Within detailed balance with unit sticking on rev-vdW-DF2, adsorbed CH4 on Si-terminated Mo3Si(110) (remark: this method missed its lab check on binding energies) is found to have a log10 of the desorption rate constant in s⁻¹ (200 °C) of 11.2, a log10 of the desorption rate constant in s⁻¹ (300 °C) of 11.2 and a log10 of the desorption rate constant in s⁻¹ (400 °C) of 11.3.

Within DD-PBE0, interstitial H in amorphous In-Ga-Zn oxide (In:Ga:Zn = 1:3:2) (remark: a learned potential made the glass; the activation energy is too high, to judge by measurements) is found to have a standard deviation over samples of the long-range migration barrier from the deepest site (charge +1) of 0.22 eV.

Within PBEsol on r2SCAN geometries, Ca interstitial in a-AlN (charge 0, mean over cells' lowest sites) (remark: not checked against measurements; a learned potential made the glass) is found to have a solution energy (against bulk Ca) of -0.04 eV and a solution energy (against a free Ca atom) of -2.14 eV.

the aqueous cleavage of the Si-N bond of Si(OH)3-NH2 (a cluster model of silicon nitride) by acetic acid (3 further explicit waters, etchant at 1 mol/L, associative path) was studied in ωB97M-V/C-PCM//B3LYP-D4 (remark: this method missed its lab check; ωB97M-V's Si-N barriers are far below those from measured etch rates), where its Gibbs energy barrier at 25 °C (largest rise from the reactants or any minimum reached first) equals 19.5 kJ/mol and its log10 of the Eyring rate per bond in s⁻¹ (25 °C, 1 mol/L of etchant) equals 9.4.

Within DFT-LDA, HfO2 with the monoclinic P21/c structure, La acceptors on 6.25% of the cation sublattice, O-site vacancies (1.56%) providing charge compensation (clamped to the polar phase's (001) plane at -3% biaxial strain, in its own lowest orientation, one quasi-random Hf30La2O63 cell) (remark: not checked against measurements) is found to have a mean static permittivity (at fixed strain) of 17.3, a static permittivity normal to the film (at fixed strain, with its long axis along the film's normal and its twofold axis in the film's plane) of 15.3, a mean optical permittivity of 5.06, a lowest principal static permittivity (at fixed strain) of 15.0, a middle principal static permittivity (at fixed strain) of 17.9 and a highest principal static permittivity (at fixed strain) of 18.8.

Within HSE06 hybrid DFT, N_O in amorphous In-Ga-Zn-O (In:Ga:Zn = 4:1:1) (at an O site originally bonded to In at 2.08 Å, In at 2.12 Å, In at 2.13 Å, Fermi level at the conduction band minimum, against ½N2 and ½O2) (remark: a learned potential made the glass; not checked against measurements, and a related check on crystals missed; a single hole may be bound too weakly; one site in one model) is found to have a formation energy (charge 0) of 4.40 eV.

A Zn atom (bonded to 4 O; 3.37 Å from the defect) at interstitial H (charge +1; as a hydroxyl; nearest metals Zn at 2.4 Å, Zn at 2.6 Å, In at 2.7 Å, Ga at 3.0 Å and In at 3.0 Å) in amorphous phase of InGaZnO4 (270 K/ps quench) was studied in r2SCAN meta-GGA (remark: not checked against measurements; a learned potential made the glass; includes a lasting rearrangement of the glass; without the cell's charged background, about 0.2 eV higher per unit of positive charge; with the core hole its sign may differ), where its initial-state Zn 1s binding-energy shift (relative to its element's mean in the defect-free film) equals 0.07 eV and its initial-state Zn 1s binding-energy shift (relative to the same atom without the defect) equals 0.12 eV.

Within GGA-PBEsol, substoichiometric antipolar Pbca Hf0.75Zr0.25O2 missing 4.69% of its oxygen atoms, with the vacancies uncompensated (stress-free, one quasi-random Hf24Zr8O61 cell) (remark: not checked against measurements) is found to have a shortest edge of the pseudocubic cell of 4.998 Å, a middle edge of the pseudocubic cell of 5.030 Å and a longest edge of the pseudocubic cell of 5.221 Å.

Within transition-state theory on ωB97M-V//r2SCAN+rVV10, the reaction O-H* + HfCl4 → O-HfCl3* + HCl on OH-terminated a-MoO3 (4.1 OH/nm²) as a model for molybdenum native oxide (1.46 nm² cell, gas at 10 Pa) (remark: r2SCAN+rVV10 missed its lab check on sticking probabilities; one patch of a glass that a learned potential made) is found to have a log10 of the net rate per site in s⁻¹, ignoring competing reactions (150 °C) of 4.0, a log10 of the net rate per site in s⁻¹, ignoring competing reactions (250 °C) of 3.5, a log10 of the net rate per site in s⁻¹, ignoring competing reactions (350 °C) of 2.9 and a log10 of the net rate per site in s⁻¹, ignoring competing reactions (450 °C) of 2.5.

The Cu_Si defect in hexagonal VSi2 [No. 180] was studied in r2SCAN meta-GGA, where its relaxation volume (243-site supercell) equals 1.2 Å³, its distance from the defect atom to the nearest Si atom equals 2.41 Å and its Bader charge of the Cu defect atom equals -0.36 e.

Within HSE06 on r2SCAN geometries, an O atom (bonded to 1 In, 1 Ga and 1 Zn; 2.77 Å from the defect) at an O vacancy (charge 0; the missing O was bonded to 3 In and 1 Ga; nearest metals In at 1.8 Å, Ga at 1.9 Å, In at 2.6 Å, In at 3.4 Å and In at 3.6 Å) in non-crystalline In–Ga–Zn oxide with [In]:[Ga]:[Zn] = 2:1:1 (remark: such values missed their lab check; a learned potential made the glass) is found to have a quadrupole coupling C_Q of ¹⁷O of 5.05 MHz.

Within r2SCAN meta-GGA, N on O's site near the interface of amorphous SiO2 on amorphous InGaZnO4 (model 2) (1.5 Å into the amorphous InGaZnO4 from interface 1) (remark: one site in one model; one charge is only metastable; the glass itself may hold the carrier; the same calculation in HSE06 missed its lab check) is found to have a transition level above valence band of amorphous InGaZnO4 (0/-1) of 2.01 eV.

Within r2SCAN-D4/SMD//B3LYP-D4, the wet-chemical oxidation of the Si-H bond in a Si(SiH3)(SnH3)(OH)-H cluster representing SiGeSn by aqueous HO2⁻ (3 further explicit waters, etchant at 1 mol/L, multistep oxidation) (remark: this method missed its lab check; the change with temperature is unreliable) is found to have a log10 of the Eyring rate per bond in s⁻¹ (80 °C, 1 mol/L of etchant) of 7.4.

Within r2SCAN ΔSCF, the H_i–H_i complex in alpha-SnO [No. 129] (charge +2, atom: O with 1 H at 0.99 Å, 3 Sn at 2.21 to 2.72 Å and 1 O at 2.72 Å, 1.0 Å from the defect) (remark: such values missed their lab check) is found to have a core-level O 1s binding-energy shift (relative to the perfect crystal) of 1.88 eV, an initial-state part of the O 1s shift (relative to the perfect crystal) of 1.26 eV and a final-state (screening) part of the O 1s shift (relative to the perfect crystal) of 0.62 eV.

NH3 on Ru(0001) with one hcp-hollow O per four surface Ru atoms in a (2×2) arrangement (coverage 0.99 per nm², intact) was studied in rev-vdW-DF2 (remark: not checked against measurements), where its adsorption energy (negative if bound) equals -1.51 eV.

A W atom (in F4H2NW; bonded to 4 F and N, and to O of the surface) of the adsorbed product of the step O-WF5* + NH3 → O-WF4(NH2)* + HF (earlier: WF6 binds at O-H and loses F as HF) on hydroxylated α-cristobalite SiO2(101) (single silanols, 4.9 OH/nm²) (coverage 0.61 per nm²) was studied in HSE06 ΔSCF on r2SCAN+rVV10 geometries (remark: its lab check passed, but had no case like this; its calibration, in a metal, may not carry over; the product may have lower forms; less sure, as electrons probably drifted into a level that the hole pulls down; functionals disagree widely; less sure for a transition metal in a compound), where its core-level W 4f7/2 binding energy (from the vacuum level of the adsorbate-free surface, calibrated to one measured line) equals 43.68 eV.

Within r2SCAN-D4//ωB97X-D3(BJ), an intermediate in the gas-phase ligand metathesis ZrCl4 + AlH3 → ZrHCl3 + AlH2Cl (singlet, with both the old and the new bonds) (remark: not checked against measurements) is found to have an enthalpy at 298 K relative to the separated reactants of -104.4 kJ/mol.

Within ωB97M(2)//PBE0-D3(BJ), the gas-phase reaction Ta(NEt)(OtBu)3 → Ta(NEt)(OtBu)2 + OtBu (remark: not checked against measurements) is found to have a bond dissociation enthalpy at 298 K of 494.1 kJ/mol.

the gas-phase reaction Mo(NEtMe)4 → Mo(NHMe)(NEtMe)3 + C2H4 was studied in transition-state theory on r2SCAN-D4//PBE0-D3(BJ) (remark: not checked against measurements), where its log10 of the high-pressure rate constant in s⁻¹ (200 °C) equals -15.8, its log10 of the high-pressure rate constant in s⁻¹ (300 °C) equals -10.6 and its log10 of the high-pressure rate constant in s⁻¹ (400 °C) equals -7.0.

The reaction O-H* + Ru(acac)2(CO)2 → O-Ru(acac)(CO)2* + Hacac (Ru(acac)2(CO)2 = bis(acetylacetonato)dicarbonylruthenium) on (0001) surface of β-Si3N4 with 6.0 OH and 6.0 NH groups per square nanometre (1.50 nm² cell) was studied in ωB97M-V//r2SCAN+rVV10 (remark: r2SCAN+rVV10 missed its lab check on barriers; the saddle may be that of another motion; the slab has a lower form), where its activation barrier (from the adsorbed state) equals 1.13 eV and its transition-state energy (relative to the separated reactants) equals 0.16 eV.

the gas-phase dissociation MoCl(PMe3)⁺ → MoCl + PMe3⁺ was studied in ωB97M-V//ωB97X-D3(BJ) (remark: not checked against measurements), where its dissociation energy at 0 K equals 2.97 eV.

The Ti_i defect in zinc blende GaAs was studied in r2SCAN with HSE06 band edges (remark: a lower state may be missing; such peaks were too low in GaN), where its emission peak if radiative (electron capture at charge +2) equals 0.81 eV.

the intermediate in the aqueous cleavage of the Si-O bond of Si(OH)-O at a corner of the cage Si4O6, whose other corners bear H (a cluster model of SiO2) by acid hydrolysis with H3O⁺ (3 further explicit waters, etchant at 1 mol/L, associative path; at this point: adduct) was studied in ωB97M-V/SMD//B3LYP-D4, where its Si-O Wiberg bond order (bond to the leaving group) equals 0.60, its intrinsic atomic orbital charge on the central Si equals 1.88 e and its intrinsic atomic orbital charge on the leaving O equals -0.99 e.

gaseous Sn(O2CH)⁻ (triplet, rearranged, anion of: (formato)tin) was studied in r2SCAN-D4//ωB97X-D3(BJ) (remark: the singlet is spin-contaminated, so the true gap is probably about twice this), where its electronic energy of the singlet relative to the triplet equals 0.20 eV.